Simulation summary

Crystal, Space group, Theory, Result
Sr2Al7GaS14, #1, DFT-PBEsol, highest zone-centre vibration of the computed cell 515.9 cm⁻¹; energy of mixing from SrGa4S7 and SrAl4S7 in the C2/c structure -0.808 meV/atom
Sr3Al2As4, #15, DFT-r2SCAN, highest zone-centre vibration of the computed cell 346.5 cm⁻¹
Cs2KRbCa4Sb4, #107, DFT-r2SCAN, highest zone-centre vibration of the computed cell 224.8 cm⁻¹; energy of mixing from CsRbCa2Sb2 and CsKCa2Sb2 in the P4mm structure 0.109 meV/atom
Ti3Mn3Ir2RhSn3, #44, DFT-r2SCAN, highest zone-centre vibration of the computed cell 283.3 cm⁻¹; energy of mixing from TiMnRhSn and TiMnIrSn in the F-43m structure -0.395 meV/atom
CsRbHfCl4Br2, #119, DFT-HSE06, highest zone-centre vibration of the computed cell 309.9 cm⁻¹
ZnHg3SSe2Te, #25, DFT-r2SCAN, highest zone-centre vibration of the computed cell 246.0 cm⁻¹; energy of mixing from Hg4SSe2Te and Zn4SSe2Te in the Pmm2 structure 6.936 meV/atom
NaHCl2, Pnnm, r2SCAN+D3(BJ)-ATM, highest zone-centre vibration of the computed cell 1029 cm⁻¹
FrK2I2Cl, Cm, DFT-r2SCAN, highest zone-centre vibration of the computed cell 144.2 cm⁻¹
Zn2SnO4, #122, DFT-HSE06, highest zone-centre vibration of the computed cell 711.3 cm⁻¹
KScTe2, #160, DFT-r2SCAN, highest zone-centre vibration of the computed cell 243.5 cm⁻¹
CdGe2Sn3Se6, #12, PET-OMAD-S (machine-learned potential), highest zone-centre vibration of the computed cell 151.1 cm⁻¹
half-Heusler TiPdGe, -, DFT-r2SCAN, highest zone-centre vibration of the computed cell 267.6 cm⁻¹
BeAu2SiS4, #82, PET-OMat-S (machine-learned potential), highest zone-centre vibration of the computed cell 490.8 cm⁻¹
CsKNaH2F, #107, DFT-r2SCAN, highest zone-centre vibration of the computed cell 944.1 cm⁻¹
MgCdZnSe3, #8, PET-OMat-S (machine-learned potential), highest zone-centre vibration of the computed cell 295.2 cm⁻¹
V4WRu, P4/mmm, PET-OMat-S (machine-learned potential), highest zone-centre vibration of the computed cell 326.4 cm⁻¹